DFT results

Al1 Br1 H1 (Immm) / DFT (r2SCAN) (remark: doubtful: it relaxed to a cell whose proportions differ from the given one's by over 8%; without LO-TO splitting) / top optical phonon: 4408 cm-1
B1 tantalum(IV) carbide, +4.5% strain along the [110] axis, no transverse cell relaxation / PET-OMAD-S (machine-learned potential) / energy relative to the unstrained cell: 31.98 meV/atom / uniaxial stress, positive in tension: 20.34 GPa
Ca1 Ge4 O9 (C2), (010) biaxial strain, ε = -0.5% / DFT (r2SCAN) / lowest optical phonon at the zone centre (negative if imaginary): 102.7 cm⁻¹ / mean electronic relative permittivity: 3.272 / long-wavelength refractive index (mean over directions): 1.809
Cu1 Hf1 In1 Pd1 (F4̄3m), (110) biaxial strain, ε = +4.5% / DFT (PBEsol) / volume: 17.3 Å³/atom
Na3AgF3Br (Pm-3m) / hybrid DFT (HSE06) / calculated smallest direct gap: 5.032 eV / shear modulus (Hill average): 17.46 GPa / Young's modulus (Hill average): 45.05 GPa / elastic constant C11: 66.76 GPa / elastic constant C12: 20.19 GPa / elastic constant C44: 14.38 GPa
HfV3Ga2N2 (P3m1) / DFT (r2SCAN) / energy of formation: -0.89 eV/atom
HfPt2Ga (P63/mmc) / PET-OMAD-S (machine-learned potential) (remark: without LO-TO splitting) / top optical phonon: 216 cm-1
1T-TiTe2 (P-3m1), +1.5% uniaxial strain along [1-100] / r2SCAN+D3(BJ) / mean transverse strain: -0.371 %
Ga2CS (I-42d) / DFT (r2SCAN) / mean electron mass: 0.35 m_e
Ba2LuPO6 (Fm-3m), -0.8% biaxial strain in the (001) plane / PBEsol+D3(BJ) / calculated band gap: 4.58 eV
AlB2P2As (I-4m2), +1% biaxial strain in the (001) plane / SevenNet-l3i5 (machine-learned potential) / energy relative to the unstrained cell: 1.856 meV/atom / mean in-plane stress, positive in tension: 2.008 GPa
RbVOBr2Cl2 (C2) / DFT (r2SCAN) (remark: doubtful) / static permittivity: 6.2